Formula  Symmetry  Case  Theory  Calculated energy gap [eV]  experimental value
Ni2CoRu3  Cm, No. 8  -  PBEsol  0.00  -
InNiGe  F-43m  (110) surface, 4.2 Å film  HSE06  0.00  -
CrMoW (11-20) surface  P3m1, No. 156  4.3-Å-thick slab  HSE06  0.00  -
Bi3Sc6Te2S  C2/m, No. 12  -  HSE06  0.00  -
AlIn2Te4 (101) surface  I-42m, No. 121  5.7-Å-thick slab  r²SCAN  0.00  -
Ti4SrBa5O14  Amm2, No. 38  -  HSE06  3.42  -
dilanthanum triselenide (001) surface  P21/m, No. 11  8.4-Å-thick slab  r²SCAN  1.45  bulk La2Se3 (I-43d): band gap 2.3 eV
Cs3Ag2Cl3Br2  I4/mmm  (100) surface, 5.1 Å film  HISS  4.64  -
RuTa2CN2  Pm, No. 6  -  HSE06  0.00  -
half-Heusler RuZrSb  -  -  HSE06  0.00  -
MoTaN2 (11-20) surface  P-6m2, No. 187  4.3-Å-thick slab  PBEsol+DMFT  0.00  -
AgAuBaGe2 (100) surface  I-4m2, No. 119  4.6-Å-thick slab  PBEsol  0.00  -
hexagonal SnTi3 (10-11) surface  -  6.9-Å-thick slab  HSE06  0.00  -
AlSr6Sb2 (10-10) surface  P-62m, No. 189  22.4-Å-thick slab  BLYP  0.00  -
AgMg2Sr (001) surface  Cmcm, No. 63  16.9-Å-thick slab  PBEsol  0.00  -
ordered ScTe0.5Se0.5  P4/mmm, No. 123  -  HSE06  0.00  -